* SiH$_3$N(CH$_3$)$_2$ on the Si-terminated (110) surface of Mo$_3$Si precovered with 5.9 I/nm², simulation cell of 1.35 nm² in the surface plane: optB88-vdW//rev-vdW-DF2 (remark: the same calculation in rev-vdW-DF2 missed its lab check on clean surfaces; it binds differently on the clean surface) change in adsorbate binding energy from the clean surface (positive = weakened, negative = strengthened) 1.59 eV
* CH3CH2I adsorbed on Ir(111) precovered with 1.9 (Cp) per nm², 1.61 nm² cell: RPBE//rev-vdW-DF2 (remark: the same calculation in rev-vdW-DF2 missed its lab check on clean surfaces; the layer has a lower arrangement that the search missed; the clean surface's cell may differ in width) change in adsorbate binding energy from the clean surface (positive = weakened, negative = strengthened) 0.32 eV
* CH$_3$OH adsorbed on a (110) molybdenum surface already carrying 2.3 ethylcyclopentadienyl ligands per square nanometer, simulation cell of 1.75 nm² in the surface plane: RPBE//rev-vdW-DF2 (remark: the same calculation in rev-vdW-DF2 missed its lab check on clean surfaces; the clean surface's cell may differ in width; it binds differently on the clean surface) change in adsorbate binding energy from the clean surface (positive = weakened, negative = strengthened) 0.40 eV
* SiHCl2 adsorbed on Si-terminated IrSi(011) (axes b < a < c) precovered with 4.4 PF3 per nm², simulation cell of 1.57 nm² in the surface plane: optB88-vdW//rev-vdW-DF2 (remark: the same calculation in rev-vdW-DF2 missed its lab check on clean surfaces; an adsorbed state may be short-lived) change in adsorbate binding energy from the clean surface (positive = weakened, negative = strengthened) 1.45 eV
* CH$_3$CHI on the hfac-covered Ru(0001) surface (1.3 hfac nm⁻²), 1.59 nm² cell, hfac: hexafluoroacetylacetonate: r2SCAN+rVV10//rev-vdW-DF2 (remark: the same calculation in rev-vdW-DF2 missed its lab check on clean surfaces; the clean surface's cell may differ in width) change in adsorbate binding energy from the clean surface (positive = weakened, negative = strengthened) -2.07 eV
* H$_2$ adsorbed on the MeCp-precovered Rh(211) surface (2.2 MeCp/nm²), simulation cell of 1.78 nm² in the surface plane: r2SCAN+rVV10//rev-vdW-DF2 (remark: the same calculation in rev-vdW-DF2 missed its lab check on clean surfaces; an adsorbed state may be short-lived; it may split as it lands; the slab's lower magnetic state isn't used; the clean surface's cell may differ in width) change in adsorbate binding energy from the clean surface (positive = weakened, negative = strengthened) 0.20 eV
* Ni(PF$_3$)$_4$_ad on the NiSi(111) facet terminated by both Ni and Si in the presence of 7.8 preadsorbed nickel atoms per nm², simulation cell of 1.54 nm² in the surface plane: optB88-vdW//rev-vdW-DF2 (remark: the same calculation in rev-vdW-DF2 missed its lab check on clean surfaces; an adsorbed state may be short-lived; it binds differently on the clean surface) change in adsorbate binding energy from the clean surface (positive = weakened, negative = strengthened) -0.26 eV
* Si3H8 adsorbed on Si-terminated tetragonal MoSi2(112) precovered with 2.4 (CH3)3CN per nm², 1.65 nm² cell: optB88-vdW//rev-vdW-DF2 (remark: the same calculation in rev-vdW-DF2 missed its lab check on clean surfaces; the clean surface's cell may differ in width) change in adsorbate binding energy from the clean surface (positive = weakened, negative = strengthened) 0.08 eV
* AlI$_3$* on Al/Sc-terminated Al$_3$Sc(111) precovered with 7.7 Br*/nm², simulation cell of 1.16 nm² in the surface plane: RPBE//rev-vdW-DF2 (remark: the same calculation in rev-vdW-DF2 missed its lab check on clean surfaces; it binds differently on the clean surface) change in adsorbate binding energy from the clean surface (positive = weakened, negative = strengthened) 1.52 eV
* SiH3 adsorbed on Co/Si-terminated CoSi(100) precovered with 3.2 Me-amd per nm², 1.56 nm² cell, Me-amd: N,N'-dimethylacetamidinate: RPBE//rev-vdW-DF2 (remark: the same calculation in rev-vdW-DF2 missed its lab check on clean surfaces; the layer has a lower arrangement that the search missed; the clean surface's cell may differ in width) change in adsorbate binding energy from the clean surface (positive = weakened, negative = strengthened) 0.84 eV
* SiHCl3 adsorbed on Si-terminated CoSi2(111) precovered with 4.0 (Cp) per nm², 1.49 nm² cell: optB88-vdW//rev-vdW-DF2 (remark: the same calculation in rev-vdW-DF2 missed its lab check on clean surfaces; the layer has a lower arrangement that the search missed; the clean surface's cell may differ in width) change in adsorbate binding energy from the clean surface (positive = weakened, negative = strengthened) -0.10 eV
* HCN/NbSi$_2$(10$\bar{1}$2) (Si-terminated, Si precoverage 3.9 nm⁻²), simulation cell of 1.53 nm² in the surface plane: optB88-vdW//rev-vdW-DF2 (remark: the same calculation in rev-vdW-DF2 missed its lab check on clean surfaces; the search may have missed a lower arrangement of the layer; the clean surface was searched harder than the layer) change in adsorbate binding energy from the clean surface (positive = weakened, negative = strengthened) 0.52 eV
* TiBr$_4$ on Si-terminated C54 TiSi$_2$(111) with a preadsorbed iodine density of 5.9 × 10¹⁴ atoms/cm², simulation cell of 1.36 nm² in the surface plane: r2SCAN+rVV10//rev-vdW-DF2 (remark: the same calculation in rev-vdW-DF2 missed its lab check on clean surfaces; an adsorbed state may be short-lived; the layer has a lower arrangement that the search missed; it binds differently on the clean surface) change in adsorbate binding energy from the clean surface (positive = weakened, negative = strengthened) 0.47 eV
* Si3H8 adsorbed on Si-terminated TaSi2(10-12) precovered with 7.9 CH3 per nm², 1.53 nm² cell: r2SCAN+rVV10//rev-vdW-DF2 (remark: the same calculation in rev-vdW-DF2 missed its lab check on clean surfaces; the surface itself rearranges; the layer rearranges into a lower form than its reference; an adsorbed state may be short-lived; it may split as it lands; the layer has a lower arrangement that the search missed; the clean surface was searched harder than the layer; it binds differently on the clean surface) change in adsorbate binding energy from the clean surface (positive = weakened, negative = strengthened) 0.83 eV
* SiHI2 adsorbed on Si-terminated MnP-type RhSi(011) (axes b < a < c) precovered with 4.4 PF3 per nm², 1.58 nm² cell: optB88-vdW//rev-vdW-DF2 (remark: the same calculation in rev-vdW-DF2 missed its lab check on clean surfaces; an adsorbed state may be short-lived) change in adsorbate binding energy from the clean surface (positive = weakened, negative = strengthened) 1.50 eV
* SiH2Cl2 adsorbed on Ni-terminated δ-Ni2Si(100) (axes b < a < c) precovered with 22.9 Ni per nm², 1.05 nm² cell: rev-vdW-DF2 (remark: this method missed its lab check on clean surfaces; an adsorbed state may be short-lived; it may split as it lands; it binds differently on the clean surface) change in adsorbate binding energy from the clean surface (positive = weakened, negative = strengthened) 0.88 eV